DFT results

1. amorphous indium gallium zinc oxide with an atomic ratio of In:Ga:Zn = 1:3:2, H atom (neighbours Ga at 1.77 Å (which has 4 O), In at 1.91 Å (4 O); nearest O at 2.54 and 2.71 Å) at interstitial H (charge -1; as H on metal; nearest metals Ga at 1.8 Å, In at 1.9 Å, Ga at 3.1 Å, Ga at 3.3 Å and Ga at 3.3 Å): HSE06 on r²SCAN geometries (remark: such values missed their lab check, which had only other elements; a learned potential made the glass; usually not the lowest form at this charge; includes a lasting rearrangement of the glass) C_Q(²H) 0.075 MHz, electric-field-gradient (EFG) asymmetry η 0.06
2. amorphous In2O3, H atom (of a hydroxyl; nearest O at 0.978 and 2.55 Å; its O has In at 2.16 Å (which has 6 O), In at 2.19 Å (5 O), In at 2.63 Å (6 O); H at 1.60 Å) at two interstitial H from a split H2 (charge 0; as one H on metal and a hydroxyl; the metals nearest to either H are In at 1.9 Å, In at 2.1 Å, In at 2.6 Å, In at 2.6 Å and In at 3.1 Å): LAK on r²SCAN geometries (remark: such values missed their lab check, which had only other elements; a learned potential made the glass; includes a lasting rearrangement of the glass) C_Q(²H) 0.258 MHz, electric-field-gradient (EFG) asymmetry η 0.05